Simulation summary

Within DFT-r2SCAN, cubic GaNi$_7$Si$_{16}$ in Fm$\bar{3}$m is found to have a net magnetic moment of 0.00 μB per atom.
1T-silicon ditelluride(0001) surface was studied in DFT-r2SCAN, where its adsorption energy of H by r2SCAN equals 0.60 eV.
Within DFT-r2SCAN, cubic ZnNi$_4$U in F$\bar{4}$3m is found to have a formation energy of -0.26 eV per atom.
Within DFT-r2SCAN, monoclinic Ga$_{11}$VNb$_{18}$ in C2 is found to have a formation energy of -0.37 eV per atom.
trigonal Ti$_2$CaN$_3$ in P$\bar{3}$m1 was studied in the RPA on formation and cohesion (on r²SCAN's orbitals), where its cohesive energy by the RPA equals 5.72 eV per atom.
Within r²SCAN+rVV10, the (10-1) surface of BiScSe3 in P21/m is found to have a semilocal electron affinity of 4.51 eV and a semilocal ionisation energy of 5.67 eV.
Within DFT-r2SCAN, hexagonal Os$_3$Th$_7$ in P6$_3$mc is found to have a bulk modulus of 81 GPa.
Within DFT-HSE06, Ba16Cu31InO32 in C2/m is found to have a calculated band gap with spin-orbit coupling of 1.79 eV, a density of 5.89 g/cm³ and an energy above competing phases of 35 meV/atom.
Within DFT-r2SCAN, the B interstitial (B$_{\mathrm{i}}$) in orthorhombic Nb$_3$C in Pmmn is found to have a binding energy of one added B atom of -0.10 eV, a volume that one added B atom takes up of 8.9 Å³ and a change of the cell's net moment with one B atom added of 0.00 μB.
tetragonal InZnPt$_6$(113) surface in P4/mmm was studied in DFT-r2SCAN, where its work function equals 5.00 eV.
monoclinic ZnRh$_2$La$_2$ in C2/c was studied in DFT-r2SCAN, where its mean energy of a set of vacancies equals 1.37 eV.
Within DFT-r2SCAN, the (10-11) surface of CaAl2Si2 in P-3m1 is found to have an adsorption energy of F by r2SCAN of -1.646 eV.